rhombohedral CoSCl (R3m, No. 160) / r2SCAN+rVV10 / mass density 4.03 g/cm3 / decomposition energy (negative if stable) 79 meV per atom / E_coh per atom 3.84 eV per atom
tetragonal Pt2Pd2Ir11Hf5 (P4/mmm, No. 123) / DFT (r2SCAN) / mass density 19.37 g/cm3 / E_coh per atom 7.38 eV per atom / electronic density of states at the Fermi level N(EF) 0.63 per eV per atom
monoclinic Cs3RbO4 (C2, No. 5) / DFT (r2SCAN) / mass density 4.51 g/cm3 / decomposition energy (negative if stable) 15 meV per atom / E_coh per atom 2.89 eV per atom
cubic Ca3SbP (Pm-3m, No. 221) / r2SCAN+rVV10 / mass density 2.95 g/cm3 / decomposition energy (negative if stable) 123 meV per atom / E_coh per atom 3.76 eV per atom
orthorhombic potassium acid sulfate (KHSO4) (P2_12_12_1, No. 19) / DFT (r2SCAN) / mass density 2.37 g/cm3 / decomposition energy (negative if stable) 5 meV per atom / E_coh per atom 4.16 eV per atom; vs measured: KHSO4 (orthorhombic, Pbca): density = 2.322 g/cm³ (298 K)
tetragonal VNi2Si (I4/mmm, No. 139) / DFT (r2SCAN) / mass density 7.17 g/cm3 / decomposition energy (negative if stable) 133 meV per atom / E_coh per atom 5.04 eV per atom / electronic density of states at the Fermi level N(EF) 0.68 per eV per atom
cubic GaVRh2 (Fm-3m, No. 225) / DFT (r2SCAN) / mass density 9.88 g/cm3 / E_coh per atom 5.18 eV per atom / electronic density of states at the Fermi level N(EF) 0.80 per eV per atom
KMg4N3 (P4/mmm) / DFT (r2SCAN) / mass density 2.40 g/cm3 / decomposition energy (negative if stable) 220 meV per atom / E_coh per atom 3.32 eV per atom
FrRa2SbBr2 (P63/mmc) / r2SCAN+rVV10 / mass density 5.64 g/cm3 / decomposition energy (negative if stable) 34 meV per atom
rhombohedral HfMgF6 (R-3, No. 148) / DFT (r2SCAN) / mass density 4.40 g/cm3 / decomposition energy (negative if stable) -10 meV per atom / E_coh per atom 5.66 eV per atom
monoclinic lithium metatitanate (Li2TiO3) (C2/m, No. 12) / DFT (r2SCAN) / mass density 3.46 g/cm3 / decomposition energy (negative if stable) -56 meV per atom / E_coh per atom 5.60 eV per atom; vs measured: Li2TiO3 (C2/c): density = 3.43 g/cm³
Li2TcO3 (C2/m) / DFT (r2SCAN) / mass density 5.10 g/cm3 / decomposition energy (negative if stable) -80 meV per atom / E_coh per atom 5.01 eV per atom
orthorhombic ReCd2O4 (Imm2, No. 44) / DFT (r2SCAN) / mass density 8.55 g/cm3 / decomposition energy (negative if stable) 81 meV per atom / E_coh per atom 4.35 eV per atom
MnRhAs (P-62m) / DFT (r2SCAN) / mass density 8.58 g/cm3 / E_coh per atom 4.36 eV per atom / electronic density of states at the Fermi level N(EF) 0.54 per eV per atom
orthorhombic Cu2SiSe3 (Imm2, No. 44) / DFT (r2SCAN) / mass density 5.25 g/cm3 / decomposition energy (negative if stable) 25 meV per atom / E_coh per atom 3.69 eV per atom / electronic density of states at the Fermi level N(EF) 0.06 per eV per atom; vs measured: Cu2SiSe3 (β, monoclinic, Cc): density = 5.15 g/cm³
tetragonal Be2CuFe3Si2 (P-4m2, No. 115), spin polarisation off / DFT (r2SCAN) / mass density 6.49 g/cm3 / E_coh per atom 4.50 eV per atom / electronic density of states at the Fermi level N(EF) 0.411 per eV per atom